DFT results

Q: What does r2SCAN+rVV10 give for polar orthorhombic (Pca21) HfO2 with Be on 3.12% of the cation sites and compensating vacancies on 1.56% of the O sites (stress-free, one quasi-random Hf31BeO63 cell, lowest unconstrained path found for polarization reversal in 32 formula units) (remark: not checked against measurements)?
A: The switching barrier is 48.5 meV per formula unit.

Q: What does rev-vdW-DF2 give for Ni in place of one Al atom 2.2 Å below the Al/Ir-terminated IrAl(110) surface?
A: The height of Ni above the clean surface's top atoms is -2.28 Å, the displacement of Ni from the lattice site is 0.04 Å, the distance from Ni to the nearest Ir is 2.50 Å, the distance from Ni to the nearest Al is 2.97 Å, the Bader charge of Ni is 0.21 e and the largest displacement of a host atom is 0.07 Å.

Task: estimate the harmonic transition-state theory on optB88-vdW//rev-vdW-DF2 result for the reaction Ti(CH3CH(CH3)O)4* + H* → Ti(CH3CH(CH3)O)3* + CH3CH(CH3)OH* on Al-terminated γ-TiAl(110) (remark: the same calculation in rev-vdW-DF2 missed its lab check on barriers).
Answer: log10 of the forward rate constant in s⁻¹ (200 °C, per site at unit coverages) -8.3, log10 of the forward rate constant in s⁻¹ (300 °C, per site at unit coverages) -4.2, log10 of the forward rate constant in s⁻¹ (400 °C, per site at unit coverages) -1.3 and log10 of the backward rate constant in s⁻¹ (300 °C, per site at unit coverages) 7.2

Q: What does ωB97M-V//ωB97X-D3(BJ) give for the gas-phase dissociation TiCp(OH)2⁺ → TiCp(OH) + OH⁺ (remark: not checked against measurements)?
A: The dissociation energy at 0 K is 10.93 eV.

Task: estimate the DFT (PBEsol) result for a single Ru adatom on Cu(100) under 1.5% of biaxial tension (remark: the same calculation in r2SCAN+rVV10 missed its lab check on metal adatoms).
Answer: adsorption energy from the free atom (negative if bound) -4.582 eV

Task: estimate the HSE06-D3(BJ)//r2SCAN+rVV10 result for the reaction AsH3(g) + Cl* → AsH2* + HCl(g) (exchange with a surface group; the two bonds swap partners) at a surface Si atom on Cl-passivated Si(111) (calculated in a cell of 1.15 square nanometers) (remark: not checked against measurements).
Answer: activation barrier (from the adsorbed state) 2.32 eV, transition-state energy (relative to the separated reactants) 2.13 eV, reverse barrier (from the adsorbed products) 2.14 eV and overall barrier (largest rise from any state to a later one, desorption included) 2.32 eV

Q: What does LAK on r2SCAN+rVV10 geometries give for 2H-phase MoS<sub>2</sub> (P63/mmc) with 1% As-for-S substitution (dopant concentration 3.7×10²⁰ cm⁻³) (ordered uncharged dopants in a bulk layered crystal, r2SCAN+rVV10-optimized lattice of the undoped material, spin-orbit effects ignored) (remark: the same calculation in HSE06 missed its lab check)?
A: The optical effective mass (undoped host with as many holes in rigid bands) is 0.780 m_e and the unscreened plasma energy (undoped host with as many holes in rigid bands) is 0.808 eV.

Q: What does hybrid DFT (HSE06) give for a La-on-Hf substitution in HfZrO<sub>4</sub> (space group No. 7) (polar orthorhombic phase, Hf and Zr in alternate (001) planes, charge 0, spin 1/2, about C1 symmetry, nucleus: O with 1 Hf at 2.02 Å, 1 Zr at 2.15 Å, 1 O at 2.28 Å and 1 La at 2.51 Å, 2.28 Å from the atom with the most spin) (remark: a lower, rearranged state exists; the defect's images may have set the spin's place)?
A: The net p spin on the atom (in its PAW sphere) is 0.336 electrons.

Q: What does r2SCAN+rVV10//rev-vdW-DF2 give for decomposition of adsorbed CH<sub>3</sub>C(O)<sub>2</sub>CC(CH<sub>2</sub>)O to adsorbed CH<sub>3</sub>C(O)O and adsorbed CH<sub>2</sub>C(C)O on the Mo(111) surface (remark: not checked against measurements)?
A: The reaction energy (each species adsorbed separately) is -0.62 eV.

Task: estimate the DFT (PBEsol) result for the band of the O-H stretch of OH bonded to Hf (the highest in wavenumber of 3 such; one mode per cell) at the reacting site before the step Hf-O-H* + ZrCl4 → Hf-O-ZrCl3* + HCl (earlier: HfCl4 binds at O-H and loses Cl as HCl, then H2O replaces the grafted group's Cl with OH, releasing HCl (three times)) on hydroxylated α-cristobalite SiO<sub>2</sub>(101) (single silanols, 4.9 OH/nm²) (cell covering 1.6 square nanometres) (remark: such values missed their lab check in r2SCAN+rVV10).
Answer: harmonic wavenumber 3828 cm-1

Task: estimate the HSE06 (relaxed in HSE06) + transition-state theory with r2SCAN prefactors result for oxygen vacancy in amorphous In<sub>2</sub>O<sub>3</sub> (remark: a learned potential made the glass; not checked against measurements).
Answer: standard deviation over samples of the activation energy of the defect's diffusivity (charge +2, 100 to 400 °C) 0.25 eV

Q: What does DFT (r2SCAN) give for a Ga atom (with a share of the trapped electrons; neighbours O at 1.84, 1.86 and 1.89 Å; nearest metal Ga at 2.74 Å; 1.43 Å from the defect) at an O vacancy (charge 0; the missing O was bonded to 2 Ga and 2 Zn; nearest metals Ga at 1.4 Å, Ga at 1.6 Å, Zn at 2.1 Å, Zn at 2.5 Å and Zn at 3.3 Å) in a-In–Ga–Zn–O with cation ratio In:Ga:Zn = 1:3:6 (remark: not checked against measurements; a learned potential made the glass; with the core hole its sign may differ)?
A: The initial-state Ga 1s binding-energy shift (relative to its element's mean in the defect-free film) is -0.12 eV and the initial-state Ga 1s binding-energy shift (relative to the same atom without the defect) is 0.16 eV.

Q: What does r2SCAN+rVV10 give for pseudomorphic Au on Nb(100)?
A: The biaxial misfit strain (positive if stretched) (against its own fcc (100)) is 13.6 % and the biaxial misfit strain (positive if stretched) (against bcc (100) at the same volume per atom) is 1.2 %.

Q: What does r2SCAN-D4/SMD//B3LYP-D4 with no outer waters give for the displacement of H<sub>2</sub>O from [Fe(H<sub>2</sub>O)<sub>6</sub>]³⁺ by C<sub>5</sub>H<sub>5</sub>N to form [Fe(C<sub>5</sub>H<sub>5</sub>N)(H<sub>2</sub>O)<sub>5</sub>]³⁺ in aqueous solution (ligand, in any protonation state: pyridine) (remark: the same calculation in ωB97M-V/SMD missed its lab check; the method's mean absolute error on like measurements is 8.8 log units)?
A: The log10 of the binding constant at 25 °C is 3.6.

Task: estimate the RPBE on r2SCAN geometries result for boron in place of an ruthenium atom in amorphous Ru<sub>50</sub>Ta<sub>50</sub> (mean of the per-site values) (remark: not checked against measurements; a learned potential made the glass; only 2 sites gave a value).
Answer: substitution energy (against bulk B and bulk Ru) 0.29 eV

Task: estimate the r2SCAN+rVV10 result for the band of the torsion of OH bonded to Ga (the 2nd highest in wavenumber of 4 such; 2 modes per cell) on GaN(0001) surface with 75% of the surface Ga sites terminated by OH and 25% by H<sub>2</sub>O (cell covering 1.0 square nanometres) (remark: the slab has an unscreened polarization field).
Answer: harmonic wavenumber of the band's lowest mode 521 cm-1 and harmonic wavenumber of the band's highest mode 528 cm-1

Q: What does transition-state theory on rev-vdW-DF2//r2SCAN+rVV10 give for the reaction MoOCl4 → MoOCl3* + Cl* at a full inhibitor layer of butylphosphonic acid (bound by BuPO3H2 → PC4H10O3* + ½ H2; 5.6 per nm²) on clean TiN (100) facet (supercell area 1.78 nm², p<sub>gas</sub> = 10 Pa) (remark: not checked against measurements; a surface atom is drawn up, over an unknown barrier; each molecule is taken to wait as the bound ion; from a constrained structure, not a true saddle; its electronic state is in doubt; with estimated vibrations)?
A: The log10 of the reaction probability per collision (400 °C) is -45.4.

Task: estimate the HISS result for missing O atom near the interface of an Al<sub>2</sub>O<sub>3</sub> film on Si(001) (2.8 Å into the amorphous Al2O3 from interface 1, the upper (001) face of Si against Al2O3, at a site bonded to 3 Al, Fermi level at the VBM of Si, against O2 molecules) (remark: one site in one model; not checked against measurements).
Answer: formation energy (charge 0) 6.95 eV

Q: What does r2SCAN+rVV10 give for initially bare NiSi(010), in the setting Pnma, whose b is the shortest axis, after adsorbing 3.5 I per nm² (1.13 nm² cell) (remark: a rebuilt layer, which a real surface needn't reach; the starting surface has a lower form)?
A: The mean Bader charge before the modification (surface Ni bonded to 1 I of the added atoms) is -0.41 e, the mean Bader charge after the modification (surface Ni bonded to 1 I of the added atoms) is -0.33 e, the mean length of the intact back bonds to Si before the modification (surface Ni bonded to 1 I of the added atoms) is 2.285 Å and the mean length of the intact back bonds to Si after the modification (surface Ni bonded to 1 I of the added atoms) is 2.293 Å.

Q: What does HSE06 on r2SCAN+rVV10 geometries give for Hf replacing Al at the 180° (21-30) DW in wurtzite-phase AlN (kinked IDB*, kink spacing 2½ cells, migrating by kink motion, charge state +1, one defect per 82 Å² of wall) (remark: not checked against measurements; uncorrected for its images' field, which can attract the wall)?
A: The barrier for the wall to step through the defect (easier direction) is 0.733 eV, the barrier for the wall to step through the defect (harder direction) is 0.743 eV, the highest overall climb for the wall to pass the defect (easier direction) is 1.076 eV and the highest overall climb for the wall to pass the defect (harder direction) is 1.085 eV.

Q: What does CCSD(T)//ωB97X-D3(BJ) give for gaseous SO2(OH) (name: hydroxodioxosulfur) (remark: not checked against measurements)?
A: The vertical ionization energy is 10.73 eV, the adiabatic ionization energy is 9.51 eV, the vertical electron affinity is 2.39 eV, the adiabatic electron affinity is 3.29 eV and the anion vertical detachment energy is 3.92 eV.

Q: What does optB88-vdW//r2SCAN+rVV10 give for MoO2Cl2 adsorbed on a full inhibitor layer of 3-hexyne (bound by hexyne + H* → C6H11*; 2.5 per nm²) on amorphous HfO<sub>2</sub> with 6.7×10¹⁴ OH/cm² (cell footprint 1.19 nm²) (remark: not checked against measurements; one patch of a glass that a learned potential made)?
A: The molecular adsorption energy (negative if bound) is -0.51 eV.

Q: What does ωB97M-V//ωB97X-D3(BJ) give for gaseous PH(tBu) (name: (tert-butyl)hydridophosphorus) (remark: not checked against measurements)?
A: The vertical ionization energy is 8.41 eV, the adiabatic ionization energy (the cation is rearranged) is 6.68 eV, the vertical electron affinity is 1.01 eV, the adiabatic electron affinity is 1.10 eV and the anion vertical detachment energy is 1.12 eV.

Task: estimate the optB88-vdW//rev-vdW-DF2 result for PdH (space group Fm-3m) (remark: not checked against measurements; counts from a falsely ferromagnetic state of an element; has imaginary modes).
Answer: harmonic enthalpy of formation at 298 K (from solid Pd and H2 gas at 1 bar) -0.054 eV/atom